Within Boltzmann equation in PET-MAD (on a structure that the potential relaxed and DFT didn't), Na<sub>2</sub>TlYO<sub>4</sub> (P2/m, #10) (temperature: 300) is found to have a mean lattice thermal conductivity at 300 K by the Boltzmann equation in a learned potential of 4.00 W/(m K), a lattice thermal conductivity in its best direction at 300 K by the Boltzmann equation in a learned potential of 5.60 W/(m K), a lattice thermal conductivity in its worst direction at 300 K by the Boltzmann equation in a learned potential of 2.40 W/(m K), a ratio of the best direction's lattice thermal conductivity to the worst's at 300 K by the Boltzmann equation in a learned potential of 2.31, a mean lattice thermal conductivity with one isotope of each element at 300 K by the Boltzmann equation in a learned potential of 4.00 W/(m K) and a mean width of the phonons, as a share of their frequency, at 300 K by the Boltzmann equation in a learned potential of 4.0 %.
LiGaF<sub>3</sub> (P-1, #2) (temperature: 300) was studied in Boltzmann equation in PET-MAD, on a structure that the potential relaxed and DFT didn't, where its mean lattice thermal conductivity at 300 K by the Boltzmann equation in a learned potential equals 1.91 W/(m K), its lattice thermal conductivity in its best direction at 300 K by the Boltzmann equation in a learned potential equals 2.10 W/(m K), its lattice thermal conductivity in its worst direction at 300 K by the Boltzmann equation in a learned potential equals 1.62 W/(m K), its ratio of the best direction's lattice thermal conductivity to the worst's at 300 K by the Boltzmann equation in a learned potential equals 1.30, its mean lattice thermal conductivity with one isotope of each element at 300 K by the Boltzmann equation in a learned potential equals 1.91 W/(m K) and its mean width of the phonons, as a share of their frequency, at 300 K by the Boltzmann equation in a learned potential equals 7.4 %.
Within Boltzmann equation in PET-OMat (on a structure that the potential relaxed and DFT didn't), CoSbTe (P2<sub>1</sub>3, #198) (temperature: 300, grain: 50) is found to have a mean lattice thermal conductivity at 300 K by the Boltzmann equation in a learned potential of 11.00 W/(m K), a lattice thermal conductivity in its best direction at 300 K by the Boltzmann equation in a learned potential of 11.00 W/(m K), a lattice thermal conductivity in its worst direction at 300 K by the Boltzmann equation in a learned potential of 11 W/(m K), a ratio of the best direction's lattice thermal conductivity to the worst's at 300 K by the Boltzmann equation in a learned potential of 1.00, a mean lattice thermal conductivity with one isotope of each element at 300 K by the Boltzmann equation in a learned potential of 11.20 W/(m K) and a mean width of the phonons, as a share of their frequency, at 300 K by the Boltzmann equation in a learned potential of 0.6 %.
LaErS<sub>3</sub> (Pnma, #62) (temperature: 300) was studied in Boltzmann equation in PET-OMat, on a structure that the potential relaxed and DFT didn't, where its mean lattice thermal conductivity at 300 K by the Boltzmann equation in a learned potential equals 1.19 W/(m K), its mean lattice thermal conductivity with one isotope of each element at 300 K by the Boltzmann equation in a learned potential equals 1.19 W/(m K), its mean width of the phonons, as a share of their frequency, at 300 K by the Boltzmann equation in a learned potential equals 4.2 %, its share of the lattice thermal conductivity that is tunnelling between modes at 300 K by the Boltzmann equation in a learned potential equals 20 %, its share of the heat-carrying phonons' scattering that is by four-phonon collisions at 300 K by the Boltzmann equation in a learned potential equals 14 % and its free path beyond which half of the heat is carried at 300 K by the Boltzmann equation in a learned potential equals 8.1 nm.
Within Boltzmann equation in PET-MAD, on a structure that the potential relaxed and DFT didn't, La<sub>4</sub>Ac<sub>2</sub>O<sub>6</sub>Te<sub>3</sub> (I4/mmm, #139) (temperature: 300) is found to have a mean lattice thermal conductivity at 300 K by the Boltzmann equation in a learned potential of 8.27 W/(m K), a mean lattice thermal conductivity with one isotope of each element at 300 K by the Boltzmann equation in a learned potential of 8.47 W/(m K), a mean width of the phonons, as a share of their frequency, at 300 K by the Boltzmann equation in a learned potential of 1.3 %, a share of the lattice thermal conductivity that is tunnelling between modes at 300 K by the Boltzmann equation in a learned potential of 2 %, a share of the heat-carrying phonons' scattering that is by four-phonon collisions at 300 K by the Boltzmann equation in a learned potential of 10 % and a free path beyond which half of the heat is carried at 300 K by the Boltzmann equation in a learned potential of 34.3 nm.
Within Boltzmann equation in PET-MAD, on a structure that the potential relaxed and DFT didn't, YZn<sub>2</sub>PN<sub>4</sub> (I-42m, #121) (temperature: 300) is found to have a mean lattice thermal conductivity at 300 K by the Boltzmann equation in a learned potential of 8.50 W/(m K), a lattice thermal conductivity in its best direction at 300 K by the Boltzmann equation in a learned potential of 9.71 W/(m K), a lattice thermal conductivity in its worst direction at 300 K by the Boltzmann equation in a learned potential of 6.06 W/(m K), a ratio of the best direction's lattice thermal conductivity to the worst's at 300 K by the Boltzmann equation in a learned potential of 1.60, a mean lattice thermal conductivity with one isotope of each element at 300 K by the Boltzmann equation in a learned potential of 8.62 W/(m K) and a mean width of the phonons, as a share of their frequency, at 300 K by the Boltzmann equation in a learned potential of 2.0 %.
PbZrS3 (Pnma) (temperature: 300) was studied in Boltzmann equation in PET-MAD, on a structure that the potential relaxed and DFT didn't, where its mean lattice thermal conductivity at 300 K by the Boltzmann equation in a learned potential equals 1.16 W/(m K), its lattice thermal conductivity in its best direction at 300 K by the Boltzmann equation in a learned potential equals 1.20 W/(m K), its lattice thermal conductivity in its worst direction at 300 K by the Boltzmann equation in a learned potential equals 1.12 W/(m K), its ratio of the best direction's lattice thermal conductivity to the worst's at 300 K by the Boltzmann equation in a learned potential equals 1.07, its mean lattice thermal conductivity with one isotope of each element at 300 K by the Boltzmann equation in a learned potential equals 1.17 W/(m K) and its mean width of the phonons, as a share of their frequency, at 300 K by the Boltzmann equation in a learned potential equals 6.0 %.
CuZn<sub>3</sub>RhO<sub>5</sub> (R3m, #160) (temperature: 300) was studied in Boltzmann equation in PET-MAD, on a structure that the potential relaxed and DFT didn't, where its mean lattice thermal conductivity at 300 K by the Boltzmann equation in a learned potential equals 23.11 W/(m K), its lattice thermal conductivity in its best direction at 300 K by the Boltzmann equation in a learned potential equals 27.76 W/(m K), its lattice thermal conductivity in its worst direction at 300 K by the Boltzmann equation in a learned potential equals 13.82 W/(m K), its ratio of the best direction's lattice thermal conductivity to the worst's at 300 K by the Boltzmann equation in a learned potential equals 2.01, its mean lattice thermal conductivity with one isotope of each element at 300 K by the Boltzmann equation in a learned potential equals 24.98 W/(m K) and its mean width of the phonons, as a share of their frequency, at 300 K by the Boltzmann equation in a learned potential equals 0.6 %.
Within Boltzmann equation in PET-OMat (on a structure that the potential relaxed and DFT didn't), LiVN<sub>2</sub> (P4/nmm, #129) (temperature: 300) is found to have a mean lattice thermal conductivity at 300 K by the Boltzmann equation in a learned potential of 11.90 W/(m K), a lattice thermal conductivity in its best direction at 300 K by the Boltzmann equation in a learned potential of 13.10 W/(m K), a lattice thermal conductivity in its worst direction at 300 K by the Boltzmann equation in a learned potential of 9.40 W/(m K), a ratio of the best direction's lattice thermal conductivity to the worst's at 300 K by the Boltzmann equation in a learned potential of 1.40, a mean lattice thermal conductivity with one isotope of each element at 300 K by the Boltzmann equation in a learned potential of 12.00 W/(m K) and a mean width of the phonons, as a share of their frequency, at 300 K by the Boltzmann equation in a learned potential of 2.7 %.
Within Boltzmann equation in PET-MAD (on a structure that the potential relaxed and DFT didn't), GaAlSb2 (R3m) (temperature: 300, grain: 50) is found to have a mean lattice thermal conductivity at 300 K by the Boltzmann equation in a learned potential of 39.50 W/(m K), a lattice thermal conductivity in its best direction at 300 K by the Boltzmann equation in a learned potential of 40.10 W/(m K), a lattice thermal conductivity in its worst direction at 300 K by the Boltzmann equation in a learned potential of 38.4 W/(m K), a ratio of the best direction's lattice thermal conductivity to the worst's at 300 K by the Boltzmann equation in a learned potential of 1.04, a mean lattice thermal conductivity with one isotope of each element at 300 K by the Boltzmann equation in a learned potential of 40.20 W/(m K) and a mean width of the phonons, as a share of their frequency, at 300 K by the Boltzmann equation in a learned potential of 0.5 %.
SrTeS3 (P213, #198) (temperature: 300) was studied in Boltzmann equation in PET-MAD, on a structure that the potential relaxed and DFT didn't, where its mean lattice thermal conductivity at 300 K by the Boltzmann equation in a learned potential equals 0.90 W/(m K), its lattice thermal conductivity in its best direction at 300 K by the Boltzmann equation in a learned potential equals 0.90 W/(m K), its lattice thermal conductivity in its worst direction at 300 K by the Boltzmann equation in a learned potential equals 0.90 W/(m K), its ratio of the best direction's lattice thermal conductivity to the worst's at 300 K by the Boltzmann equation in a learned potential equals 1.00, its mean lattice thermal conductivity with one isotope of each element at 300 K by the Boltzmann equation in a learned potential equals 0.90 W/(m K) and its mean width of the phonons, as a share of their frequency, at 300 K by the Boltzmann equation in a learned potential equals 3.4 %.
defect chalcopyrite mercury gallium sulfide (I-4, #82) (temperature: 300) was studied in Boltzmann equation in PET-MAD, on a structure that the potential relaxed and DFT didn't, where its mean lattice thermal conductivity at 300 K by the Boltzmann equation in a learned potential equals 2.29 W/(m K), its lattice thermal conductivity in its best direction at 300 K by the Boltzmann equation in a learned potential equals 2.30 W/(m K), its lattice thermal conductivity in its worst direction at 300 K by the Boltzmann equation in a learned potential equals 2.27 W/(m K), its ratio of the best direction's lattice thermal conductivity to the worst's at 300 K by the Boltzmann equation in a learned potential equals 1.01, its mean lattice thermal conductivity with one isotope of each element at 300 K by the Boltzmann equation in a learned potential equals 2.31 W/(m K) and its mean width of the phonons, as a share of their frequency, at 300 K by the Boltzmann equation in a learned potential equals 2.1 %.
Within Boltzmann equation in PET-MAD, on a structure that the potential relaxed and DFT didn't, Ba2Pt3O8 (R-3m) (temperature: 300) is found to have a mean lattice thermal conductivity at 300 K by the Boltzmann equation in a learned potential of 10.07 W/(m K), a lattice thermal conductivity in its best direction at 300 K by the Boltzmann equation in a learned potential of 11.60 W/(m K), a lattice thermal conductivity in its worst direction at 300 K by the Boltzmann equation in a learned potential of 7.02 W/(m K), a ratio of the best direction's lattice thermal conductivity to the worst's at 300 K by the Boltzmann equation in a learned potential of 1.65, a mean lattice thermal conductivity with one isotope of each element at 300 K by the Boltzmann equation in a learned potential of 10.13 W/(m K) and a mean width of the phonons, as a share of their frequency, at 300 K by the Boltzmann equation in a learned potential of 1.0 %.
Within Boltzmann equation in PET-MAD, on a structure that the potential relaxed and DFT didn't, SrTh<sub>2</sub>N<sub>2</sub>F<sub>4</sub> (I4/mmm, #139) (temperature: 300) is found to have a mean lattice thermal conductivity at 300 K by the Boltzmann equation in a learned potential of 4.63 W/(m K), a lattice thermal conductivity in its best direction at 300 K by the Boltzmann equation in a learned potential of 5.97 W/(m K), a lattice thermal conductivity in its worst direction at 300 K by the Boltzmann equation in a learned potential of 1.93 W/(m K), a ratio of the best direction's lattice thermal conductivity to the worst's at 300 K by the Boltzmann equation in a learned potential of 3.09, a mean lattice thermal conductivity with one isotope of each element at 300 K by the Boltzmann equation in a learned potential of 4.63 W/(m K) and a mean width of the phonons, as a share of their frequency, at 300 K by the Boltzmann equation in a learned potential of 3.9 %.
β-zirconium chloronitride (temperature: 300) was studied in Boltzmann equation in PET-MAD, on a structure that the potential relaxed and DFT didn't, where its mean lattice thermal conductivity at 300 K by the Boltzmann equation in a learned potential equals 14.51 W/(m K), its mean lattice thermal conductivity with one isotope of each element at 300 K by the Boltzmann equation in a learned potential equals 15.27 W/(m K), its mean width of the phonons, as a share of their frequency, at 300 K by the Boltzmann equation in a learned potential equals 1.0 %, its share of the lattice thermal conductivity that is tunnelling between modes at 300 K by the Boltzmann equation in a learned potential equals 1 %, its share of the heat-carrying phonons' scattering that is by four-phonon collisions at 300 K by the Boltzmann equation in a learned potential equals 5 % and its free path beyond which half of the heat is carried at 300 K by the Boltzmann equation in a learned potential equals 53.0 nm.
CsBaBi (Pnma, #62) (temperature: 300) was studied in Boltzmann equation in PET-MAD, on a structure that the potential relaxed and DFT didn't, where its mean lattice thermal conductivity at 300 K by the Boltzmann equation in a learned potential equals 0.83 W/(m K), its lattice thermal conductivity in its best direction at 300 K by the Boltzmann equation in a learned potential equals 1.06 W/(m K), its lattice thermal conductivity in its worst direction at 300 K by the Boltzmann equation in a learned potential equals 0.64 W/(m K), its ratio of the best direction's lattice thermal conductivity to the worst's at 300 K by the Boltzmann equation in a learned potential equals 1.64, its mean lattice thermal conductivity with one isotope of each element at 300 K by the Boltzmann equation in a learned potential equals 0.83 W/(m K) and its mean width of the phonons, as a share of their frequency, at 300 K by the Boltzmann equation in a learned potential equals 1.7 %.
Within Boltzmann equation in PET-OMat (on a structure that the potential relaxed and DFT didn't), YbHfB<sub>2</sub>O<sub>6</sub> (R-3, #148) (temperature: 300) is found to have a mean lattice thermal conductivity at 300 K by the Boltzmann equation in a learned potential of 5.20 W/(m K), a lattice thermal conductivity in its best direction at 300 K by the Boltzmann equation in a learned potential of 5.90 W/(m K), a lattice thermal conductivity in its worst direction at 300 K by the Boltzmann equation in a learned potential of 4.90 W/(m K), a ratio of the best direction's lattice thermal conductivity to the worst's at 300 K by the Boltzmann equation in a learned potential of 1.21, a mean lattice thermal conductivity with one isotope of each element at 300 K by the Boltzmann equation in a learned potential of 5.30 W/(m K) and a mean width of the phonons, as a share of their frequency, at 300 K by the Boltzmann equation in a learned potential of 2.2 %.
Ba<sub>2</sub>TiO<sub>4</sub> (dibarium titanate) (C2/m, #12) (temperature: 300) was studied in Boltzmann equation in PET-MAD, on a structure that the potential relaxed and DFT didn't, where its mean lattice thermal conductivity at 300 K by the Boltzmann equation in a learned potential equals 1.45 W/(m K), its lattice thermal conductivity in its best direction at 300 K by the Boltzmann equation in a learned potential equals 1.73 W/(m K), its lattice thermal conductivity in its worst direction at 300 K by the Boltzmann equation in a learned potential equals 1.25 W/(m K), its ratio of the best direction's lattice thermal conductivity to the worst's at 300 K by the Boltzmann equation in a learned potential equals 1.39, its mean lattice thermal conductivity with one isotope of each element at 300 K by the Boltzmann equation in a learned potential equals 1.45 W/(m K) and its mean width of the phonons, as a share of their frequency, at 300 K by the Boltzmann equation in a learned potential equals 6.1 %.
Within Boltzmann equation in PET-OMat, on a structure that the potential relaxed and DFT didn't, Tl<sub>6</sub>UO<sub>12</sub> (R-3, #148) (temperature: 300) is found to have a mean lattice thermal conductivity at 300 K by the Boltzmann equation in a learned potential of 1.63 W/(m K), a lattice thermal conductivity in its best direction at 300 K by the Boltzmann equation in a learned potential of 1.95 W/(m K), a lattice thermal conductivity in its worst direction at 300 K by the Boltzmann equation in a learned potential of 1.47 W/(m K), a ratio of the best direction's lattice thermal conductivity to the worst's at 300 K by the Boltzmann equation in a learned potential of 1.33, a mean lattice thermal conductivity with one isotope of each element at 300 K by the Boltzmann equation in a learned potential of 1.63 W/(m K) and a mean width of the phonons, as a share of their frequency, at 300 K by the Boltzmann equation in a learned potential of 6.5 %.
Within Boltzmann equation in PET-MAD, on a structure that the potential relaxed and DFT didn't, K<sub>2</sub>Na<sub>3</sub>GaO<sub>4</sub> (Pmc2<sub>1</sub>, #26) (temperature: 300) is found to have a mean lattice thermal conductivity at 300 K by the Boltzmann equation in a learned potential of 1.13 W/(m K), a lattice thermal conductivity in its best direction at 300 K by the Boltzmann equation in a learned potential of 1.31 W/(m K), a lattice thermal conductivity in its worst direction at 300 K by the Boltzmann equation in a learned potential of 0.88 W/(m K), a ratio of the best direction's lattice thermal conductivity to the worst's at 300 K by the Boltzmann equation in a learned potential of 1.48, a mean lattice thermal conductivity with one isotope of each element at 300 K by the Boltzmann equation in a learned potential of 1.14 W/(m K) and a mean width of the phonons, as a share of their frequency, at 300 K by the Boltzmann equation in a learned potential of 4.4 %.
Na<sub>2</sub>SiO<sub>3</sub> (disodium metasilicate) (Cmc2<sub>1</sub>, #36) (temperature: 300) was studied in Boltzmann equation in PET-MAD (on a structure that the potential relaxed and DFT didn't), where its mean lattice thermal conductivity at 300 K by the Boltzmann equation in a learned potential equals 5.10 W/(m K), its lattice thermal conductivity in its best direction at 300 K by the Boltzmann equation in a learned potential equals 7.00 W/(m K), its lattice thermal conductivity in its worst direction at 300 K by the Boltzmann equation in a learned potential equals 3.80 W/(m K), its ratio of the best direction's lattice thermal conductivity to the worst's at 300 K by the Boltzmann equation in a learned potential equals 1.87, its mean lattice thermal conductivity with one isotope of each element at 300 K by the Boltzmann equation in a learned potential equals 5.10 W/(m K) and its mean width of the phonons, as a share of their frequency, at 300 K by the Boltzmann equation in a learned potential equals 2.9 %.
ThNiPb (F-43m, #216) (temperature: 300) was studied in Boltzmann equation in PET-MAD (on a structure that the potential relaxed and DFT didn't), where its mean lattice thermal conductivity at 300 K by the Boltzmann equation in a learned potential equals 6.60 W/(m K), its lattice thermal conductivity in its best direction at 300 K by the Boltzmann equation in a learned potential equals 6.60 W/(m K), its lattice thermal conductivity in its worst direction at 300 K by the Boltzmann equation in a learned potential equals 6.60 W/(m K), its ratio of the best direction's lattice thermal conductivity to the worst's at 300 K by the Boltzmann equation in a learned potential equals 1.00, its mean lattice thermal conductivity with one isotope of each element at 300 K by the Boltzmann equation in a learned potential equals 6.60 W/(m K) and its mean width of the phonons, as a share of their frequency, at 300 K by the Boltzmann equation in a learned potential equals 1.7 %.
Within Boltzmann equation in PET-MAD, on a structure that the potential relaxed and DFT didn't, FePS (P2<sub>1</sub>/c, #14) (temperature: 300) is found to have a mean lattice thermal conductivity at 300 K by the Boltzmann equation in a learned potential of 55.17 W/(m K), a lattice thermal conductivity in its best direction at 300 K by the Boltzmann equation in a learned potential of 61.67 W/(m K), a lattice thermal conductivity in its worst direction at 300 K by the Boltzmann equation in a learned potential of 45.72 W/(m K), a ratio of the best direction's lattice thermal conductivity to the worst's at 300 K by the Boltzmann equation in a learned potential of 1.35, a mean lattice thermal conductivity with one isotope of each element at 300 K by the Boltzmann equation in a learned potential of 58.51 W/(m K) and a mean width of the phonons, as a share of their frequency, at 300 K by the Boltzmann equation in a learned potential of 0.1 %.
Rb<sub>2</sub>SbP (P2<sub>1</sub>2<sub>1</sub>2<sub>1</sub>, #19) (temperature: 300) was studied in Boltzmann equation in PET-MAD, on a structure that the potential relaxed and DFT didn't, where its mean lattice thermal conductivity at 300 K by the Boltzmann equation in a learned potential equals 0.56 W/(m K), its lattice thermal conductivity in its best direction at 300 K by the Boltzmann equation in a learned potential equals 0.70 W/(m K), its lattice thermal conductivity in its worst direction at 300 K by the Boltzmann equation in a learned potential equals 0.45 W/(m K), its ratio of the best direction's lattice thermal conductivity to the worst's at 300 K by the Boltzmann equation in a learned potential equals 1.58, its mean lattice thermal conductivity with one isotope of each element at 300 K by the Boltzmann equation in a learned potential equals 0.56 W/(m K) and its mean width of the phonons, as a share of their frequency, at 300 K by the Boltzmann equation in a learned potential equals 3.6 %.
CaHgF<sub>4</sub> (Pmmn, #59) (temperature: 300) was studied in Boltzmann equation in PET-MAD, on a structure that the potential relaxed and DFT didn't, where its mean lattice thermal conductivity at 300 K by the Boltzmann equation in a learned potential equals 2.29 W/(m K), its lattice thermal conductivity in its best direction at 300 K by the Boltzmann equation in a learned potential equals 2.59 W/(m K), its lattice thermal conductivity in its worst direction at 300 K by the Boltzmann equation in a learned potential equals 1.91 W/(m K), its ratio of the best direction's lattice thermal conductivity to the worst's at 300 K by the Boltzmann equation in a learned potential equals 1.36, its mean lattice thermal conductivity with one isotope of each element at 300 K by the Boltzmann equation in a learned potential equals 2.30 W/(m K) and its mean width of the phonons, as a share of their frequency, at 300 K by the Boltzmann equation in a learned potential equals 7.4 %.
CaPdPt<sub>2</sub>O<sub>6</sub> (Cmmm, #65) (temperature: 300) was studied in Boltzmann equation in PET-MAD, on a structure that the potential relaxed and DFT didn't, where its mean lattice thermal conductivity at 300 K by the Boltzmann equation in a learned potential equals 43.53 W/(m K), its lattice thermal conductivity in its best direction at 300 K by the Boltzmann equation in a learned potential equals 59.89 W/(m K), its lattice thermal conductivity in its worst direction at 300 K by the Boltzmann equation in a learned potential equals 30.22 W/(m K), its ratio of the best direction's lattice thermal conductivity to the worst's at 300 K by the Boltzmann equation in a learned potential equals 1.98, its mean lattice thermal conductivity with one isotope of each element at 300 K by the Boltzmann equation in a learned potential equals 44.58 W/(m K) and its mean width of the phonons, as a share of their frequency, at 300 K by the Boltzmann equation in a learned potential equals 0.6 %.
Zn<sub>2</sub>GaTaN<sub>4</sub> (I-42m, #121) (temperature: 300, grain: 20) was studied in Boltzmann equation in PET-OMAD (on a structure that the potential relaxed and DFT didn't), where its mean lattice thermal conductivity at 300 K by the Boltzmann equation in a learned potential equals 43.50 W/(m K), its lattice thermal conductivity in its best direction at 300 K by the Boltzmann equation in a learned potential equals 45.90 W/(m K), its lattice thermal conductivity in its worst direction at 300 K by the Boltzmann equation in a learned potential equals 38.7 W/(m K), its ratio of the best direction's lattice thermal conductivity to the worst's at 300 K by the Boltzmann equation in a learned potential equals 1.19, its mean lattice thermal conductivity with one isotope of each element at 300 K by the Boltzmann equation in a learned potential equals 46.90 W/(m K) and its mean width of the phonons, as a share of their frequency, at 300 K by the Boltzmann equation in a learned potential equals 0.4 %.
LaThN<sub>2</sub>Br (P3m1, #156) (temperature: 300) was studied in Boltzmann equation in PET-MAD, on a structure that the potential relaxed and DFT didn't, where its mean lattice thermal conductivity at 300 K by the Boltzmann equation in a learned potential equals 7.84 W/(m K), its lattice thermal conductivity in its best direction at 300 K by the Boltzmann equation in a learned potential equals 10.59 W/(m K), its lattice thermal conductivity in its worst direction at 300 K by the Boltzmann equation in a learned potential equals 2.33 W/(m K), its ratio of the best direction's lattice thermal conductivity to the worst's at 300 K by the Boltzmann equation in a learned potential equals 4.55, its mean lattice thermal conductivity with one isotope of each element at 300 K by the Boltzmann equation in a learned potential equals 7.90 W/(m K) and its mean width of the phonons, as a share of their frequency, at 300 K by the Boltzmann equation in a learned potential equals 1.1 %.
Sr<sub>3</sub>SnSiSe<sub>7</sub> (P6<sub>3</sub>, #173) (temperature: 300) was studied in Boltzmann equation in PET-MAD, on a structure that the potential relaxed and DFT didn't, where its mean lattice thermal conductivity at 300 K by the Boltzmann equation in a learned potential equals 0.95 W/(m K), its lattice thermal conductivity in its best direction at 300 K by the Boltzmann equation in a learned potential equals 1.61 W/(m K), its lattice thermal conductivity in its worst direction at 300 K by the Boltzmann equation in a learned potential equals 0.63 W/(m K), its ratio of the best direction's lattice thermal conductivity to the worst's at 300 K by the Boltzmann equation in a learned potential equals 2.57, its mean lattice thermal conductivity with one isotope of each element at 300 K by the Boltzmann equation in a learned potential equals 1.05 W/(m K) and its mean width of the phonons, as a share of their frequency, at 300 K by the Boltzmann equation in a learned potential equals 3.0 %.
ScGaO<sub>3</sub> (C2/m, #12) (temperature: 300) was studied in Boltzmann equation in PET-MAD (on a structure that the potential relaxed and DFT didn't), where its mean lattice thermal conductivity at 300 K by the Boltzmann equation in a learned potential equals 19.40 W/(m K), its lattice thermal conductivity in its best direction at 300 K by the Boltzmann equation in a learned potential equals 28.50 W/(m K), its lattice thermal conductivity in its worst direction at 300 K by the Boltzmann equation in a learned potential equals 13.3 W/(m K), its ratio of the best direction's lattice thermal conductivity to the worst's at 300 K by the Boltzmann equation in a learned potential equals 2.14, its mean lattice thermal conductivity with one isotope of each element at 300 K by the Boltzmann equation in a learned potential equals 19.60 W/(m K) and its mean width of the phonons, as a share of their frequency, at 300 K by the Boltzmann equation in a learned potential equals 1.1 %.
Within Boltzmann equation in PET-MAD, on a structure that the potential relaxed and DFT didn't, KGaSnO<sub>4</sub> (C2/m, #12) (temperature: 300) is found to have a mean lattice thermal conductivity at 300 K by the Boltzmann equation in a learned potential of 4.95 W/(m K), a lattice thermal conductivity in its best direction at 300 K by the Boltzmann equation in a learned potential of 6.45 W/(m K), a lattice thermal conductivity in its worst direction at 300 K by the Boltzmann equation in a learned potential of 2.11 W/(m K), a ratio of the best direction's lattice thermal conductivity to the worst's at 300 K by the Boltzmann equation in a learned potential of 3.05, a mean lattice thermal conductivity with one isotope of each element at 300 K by the Boltzmann equation in a learned potential of 4.99 W/(m K) and a mean width of the phonons, as a share of their frequency, at 300 K by the Boltzmann equation in a learned potential of 2.6 %.
Within Boltzmann equation in PET-MAD (on a structure that the potential relaxed and DFT didn't), MgGeO<sub>2</sub>F<sub>2</sub> (Cmmm, #65) (temperature: 300) is found to have a mean lattice thermal conductivity at 300 K by the Boltzmann equation in a learned potential of 27.40 W/(m K), a lattice thermal conductivity in its best direction at 300 K by the Boltzmann equation in a learned potential of 48.40 W/(m K), a lattice thermal conductivity in its worst direction at 300 K by the Boltzmann equation in a learned potential of 15.2 W/(m K), a ratio of the best direction's lattice thermal conductivity to the worst's at 300 K by the Boltzmann equation in a learned potential of 3.18, a mean lattice thermal conductivity with one isotope of each element at 300 K by the Boltzmann equation in a learned potential of 28.40 W/(m K) and a mean width of the phonons, as a share of their frequency, at 300 K by the Boltzmann equation in a learned potential of 1.1 %.